Compound  System  Method  Remark  Detachment energy of sulfur as a free atom, with the charge state staying at 0 [eV]  Detachment energy of sulfur as a free atom, with the charge state staying at -1 [eV]  Eb(S) (free-atom reference, EF = EV of 4H-SiC, positive if bound) [eV]  Energy gain on capture of a neutral S atom from vacuum (Fermi level at the centre of the 4H-SiC gap, positive if exothermic) [eV]  Energy cost of removing the bound S as a free atom with EF at the conduction band edge of 4H-SiC [eV]
S-decorated V_O near the interface of SiO2 on the polar faces of 4H-polytype SiC  a-SiO2, 0.7 Å from interface 2 with the C-terminated (000-1) face of 4H-SiC  r2SCAN meta-GGA  one site in one model; not checked against measurements  3.59  3.29  3.59  3.59  3.59